Calculated properties

- bare (110)-oriented molybdenum surface, N atom (bonded to 2 C and Ti, and to Mo of the surface; one of 3 alike) of intact adsorbed Ti(NMe2)4, coverage 0.89 × 10¹⁴ cm⁻²: r2SCAN on r2SCAN+rVV10 geometries Bader atomic charge q(N) in the electronic ground state -1.27 e, QTAIM charge of N in the presence of the core hole, including the hole's charge -1.22 e, number of electrons gained by the adsorbate on core-hole formation from Bader analysis, which overestimates the charge transfer 0.65, initial-state ΔBE(N 1s) range across like atoms (max − min) 0.14 eV
- β-Si3N4(0001) with 6.0 NH2 and 6.0 NH per nm², surface N atom (bonded to 2 H and Si, and to Hf of the adsorbate; donating an H bond to N; level with the adsorbate-free surface's top heavy atom; one of 3 alike) beside the adsorbed product of the step N-H* + HfBr4 → N-HfBr3* + HBr, coverage 0.67 per nm²: r2SCAN on r2SCAN+rVV10 geometries (remark: the product may have lower forms) Bader atomic charge q(N) in the electronic ground state -1.66 e, QTAIM charge of N in the presence of the core hole, including the hole's charge -1.46 e, initial-state ΔBE(N 1s) range across like atoms (max − min) 0.23 eV
- clean AlN(101̄0) slab, surface N atom (bonded to 3 Al, and to C of the adsorbate; level with the adsorbate-free surface's top heavy atom) beside intact adsorbed acetic acid, coverage 1.08 × 10¹⁴ cm⁻²: r2SCAN on r2SCAN+rVV10 geometries (remark: at best metastable, as a reacted form is lower) Bader atomic charge q(N) in the electronic ground state -1.95 e, QTAIM charge of N in the presence of the core hole, including the hole's charge -1.53 e
- amorphous SiO₂ surface with OH at an areal density of 4.1 nm⁻², N atom (in a molecule with no bond to the surface; bonded to H, N and C) of intact adsorbed benzotriazole, coverage 0.69 × 10¹⁴ cm⁻²: r2SCAN on r2SCAN+rVV10 geometries (remark: one small patch, and a learned potential made the glass; the surface is metastable, as it has a lower form) Bader atomic charge q(N) in the electronic ground state -0.87 e, QTAIM charge of N in the presence of the core hole, including the hole's charge -0.97 e, number of electrons gained by the adsorbate on core-hole formation from Bader analysis, which overestimates the charge transfer 0.10
- bare (0001)-oriented ruthenium surface, N atom (in NH; bonded to H, and to 3 Ru of the surface) of the adsorbed product of the step NH2* → NH* + H* (earlier: NH2 is adsorbed alone), coverage 0.99 × 10¹⁴ cm⁻²: r2SCAN on r2SCAN+rVV10 geometries (remark: the product may have lower forms) Bader atomic charge q(N) in the electronic ground state -1.09 e, QTAIM charge of N in the presence of the core hole, including the hole's charge -1.14 e, number of electrons gained by the adsorbate on core-hole formation from Bader analysis, which overestimates the charge transfer 0.86
- one additional N atom incorporated in an amorphous Ta₃₆Si₁₄N₅₀ matrix, saddle point that sets the percolation threshold energy in one cell, nearby Ta at 1.89, 1.99 and 2.23 Å: r2SCAN (remark: a learned potential made the glass) q_Bader(N) -1.43 e, est. partial vol. of N 3.8 Å^3, largest single-atom displacement in the host matrix (species: N) 1.47 Å
- bare TiN(100), N atom (bonded to 2 C and Ta; N-C 1.44 to 1.46 Å, N-Ta 2.05 Å) of intact adsorbed Ta(NMe2)5, coverage 0.86 per nm²: r2SCAN on r2SCAN+rVV10 geometries (remark: the hole is probably overscreened in this small cell) QTAIM charge of N in the presence of the core hole, including the hole's charge -1.18 e, number of electrons gained by the adsorbate on core-hole formation from Bader analysis, which overestimates the charge transfer 0.80
- Cu [No. 225], cleavage along a (111) plane decorated with N interstitials, N at the cleaved surface after relaxation, N areal density 4.52 nm⁻², i.e. 1 per 4 in-plane primitive cells, uncharged cell, interlayer spacing 2.06 Å at the cut: r2SCAN N Bader charge -0.91 e, nearest N–Cu separation 1.811 Å, vertical position of N with respect to the outermost host atom (positive outward) 1.00 Å
- 2H-WSe2 [P63/mmc], N on Se's site next to P on Se's site, 2H polytype, at the measured lattice, charge 0, atom: N with 3 W at 1.98 to 2.01 Å, part of the defect: r2SCAN ground-state q_Bader(N) -1.23 e
- alpha-Al2O3 [R-3c], N on O's site next to N on O's site, charge 0, atom: N with 1 N at 1.72 Å and 3 Al at 1.82 to 1.96 Å, part of the defect: r2SCAN ground-state q_Bader(N) -1.57 e
- GaN (gallium nitride), complex formed by a substitutional sulfur impurity at the nitrogen site and a nitrogen vacancy defect, charge 0, atom: N with 4 Ga at 1.90 to 1.99 Å, 3.4 Å from the defect: r2SCAN ground-state q_Bader(N) -1.62 e, Δq_Bader(N) relative to the pristine bulk -0.01 e
- TiSi2 [Fddd], N migration by the interstitial mechanism, at the highest saddle for diffusion in three dimensions, N next to 2 Si and 2 Ti: r2SCAN N Bader charge -1.84 e, N Bader volume 10.9 Å^3